{"formula": "Bi2FeScO6", "sg": "P4/mmm", "xc": "DFT-r2SCAN", "atomic volume [Å^3/atom]": 12.1}
{"formula": "HfNb2WC3", "sg": "R3m", "case": "at 3 GPa", "xc": "vdW-DF", "atomic volume [Å^3/atom]": 12.8}
{"formula": "Bi8Te3", "sg": "#166", "case": "at 6 GPa", "xc": "GFN1-xTB (tight binding)", "atomic volume [Å^3/atom]": 30.2}
{"formula": "MgCoCu2B", "sg": "#123", "xc": "PET-OMat-S (machine-learned potential)", "polycrystalline shear modulus in the Voigt-Reuss-Hill approximation [GPa]": 53.76, "Hill-averaged Young's modulus [GPa]": 141.9, "elastic stiffness constant C11 [GPa]": 275.4, "elastic stiffness constant C12 [GPa]": 54.40, "elastic stiffness constant C13 [GPa]": 54.54, "elastic stiffness constant C33 [GPa]": 301.4}
{"formula": "MgTaCu4", "sg": "#216", "case": "+1.5% biaxial strain in the (001) plane", "xc": "DFT-r2SCAN", "volumetric mass density [g/cm³]": 9.233, "mean nearest-neighbour distance [angstrom]": 2.563, "shortest bond length from Ta to its first coordination sphere [angstrom]": 2.828, "longest Ta–X distance (X = first-shell neighbor) [angstrom]": 2.994, "out-of-plane strain ε⊥ for the (001) orientation [%]": -1.500}
{"formula": "Pd2Ni2Al", "sg": "I4/mmm", "xc": "DFT-r2SCAN", "volumetric mass density [g/cm³]": 9.210, "mean nearest-neighbour distance [angstrom]": 2.489, "a [angstrom]": 2.955, "lattice parameter c [angstrom]": 14.75, "mean distance d_avg of the 12 nearest atoms from the Ni site [angstrom]": 2.640}
{"formula": "TiWO4", "sg": "C2/m", "xc": "DFT-PBEsol", "E_f [eV per atom]": -2.42}
{"formula": "Zr3Ta5N6", "sg": "#12", "xc": "DFT-r2SCAN", "mean distance d_avg of the 4 nearest atoms from the Zr site [angstrom]": 2.238}
{"formula": "ZnNbVO6", "sg": "#8", "case": "+2% uniaxial strain along [100], other dimensions held", "xc": "M08-HX", "theoretical bandgap [eV]": 7.43}
{"formula": "CaLaRu4Ge4", "sg": "#123", "case": "on the lattice of CaLaCo4Ge4", "xc": "PBEsol+DMFT", "maximum long-time d-shell magnetic moment in the paramagnetic phase [μB]": 0.128, "largest unscreened (instantaneous) d-shell local moment [μB]": 1.459, "quasiparticle mass enhancement 1/Z": 1.147}
{"formula": "In3GaP2Sb2", "sg": "#6", "xc": "DFT-HSE06", "remark": "doubtful: it includes the strain energy of another functional's geometry", "E_f [eV per atom]": -0.18}
{"formula": "O", "sg": "P41212", "case": "at 2 GPa", "xc": "rVV10", "remark": "doubtful", "a [angstrom]": 3.683, "mean nearest-neighbour distance [angstrom]": 1.227, "shortest bond length from O to its first coordination sphere [angstrom]": 1.227, "longest O–X distance (X = first-shell neighbor) [angstrom]": 1.227, "ΔV/V0 [%]": -18.70}
{"formula": "Zr2FeSi2", "sg": "#12", "case": "-1.5% uniaxial strain along [001]", "xc": "MS0", "theoretical bandgap [eV]": 0.00}
{"formula": "MnZnF4", "sg": "#15", "xc": "r2SCAN50", "atomic volume [Å^3/atom]": 11.2}
{"formula": "Fe2Ir2Pd3", "sg": "R3m", "xc": "DFT-HSE06", "remark": "doubtful: it includes the strain energy of another functional's geometry", "E_f [eV per atom]": -0.13}
{"formula": "Ta2NbVC3", "sg": "#8", "xc": "DFT-r2SCAN", "reflectance (589 nm) [%]": 51.99, "refractive index at a wavelength of 589 nm": 3.709, "absorption index k at 589 nm": 2.955, "refractive index at a wavelength of 193 nm": 2.108, "absorption index k at 193 nm": 2.183}
{"formula": "Zr3ReAl3Si2", "sg": "#189", "xc": "DFT-HSE06", "DOS near EF (about ±0.2 eV) [states/eV per atom]": 0.423, "polycrystalline shear modulus in the Voigt-Reuss-Hill approximation [GPa]": 89.53, "Hill-averaged Young's modulus [GPa]": 218.3, "elastic stiffness constant C11 [GPa]": 220.8, "elastic stiffness constant C12 [GPa]": 60.97, "elastic stiffness constant C13 [GPa]": 88.06}
{"formula": "IrNi3Au6Al2", "sg": "#156", "xc": "AM05", "theoretical bandgap [eV]": 0.00}
{"formula": "monoclinic InTaO4", "case": "-2% biaxial strain in the (010) plane", "xc": "CHGNet 0.3.0+D3(BJ) (machine-learned potential)", "energy relative to the unstrained structure [meV per atom]": 6.561, "average in-plane stress (σxx + σyy)/2 (tensile > 0) [GPa]": -4.282}
{"formula": "SrRu2SiP", "sg": "#107", "xc": "PET-OMat-S (machine-learned potential)", "elastic stiffness constant C44 [GPa]": 60.99, "Voigt-Reuss-Hill Poisson ratio ν_VRH": 0.174, "polycrystalline longitudinal sound velocity [km/s]": 5.130, "vt (polycrystal) [km/s]": 3.223, "elastic Debye temperature θD [K]": 401.4}
{"formula": "Ti4MoIr3", "sg": "#139", "xc": "DFT-PBEsol", "remark": "without LO-TO splitting", "top zone-centre optical mode [cm-1]": 346}
{"formula": "PuRh3", "sg": "Pm-3m", "case": "+2% biaxial strain in the (110) plane", "xc": "DFT-HSE06", "theoretical bandgap [eV]": 0.00, "measured": "unstrained PuRh3 (AuCu3 type, Pm-3m): band gap = 0 eV (metallic, no gap)"}
{"formula": "YRu3AlAs", "sg": "#187", "xc": "DFT-HSE06", "E_f [eV per atom]": -0.56}
{"formula": "LuFeNO", "sg": "#123", "case": "spins parallel", "xc": "HISS", "maximum local spin moment [μB]": 3.570}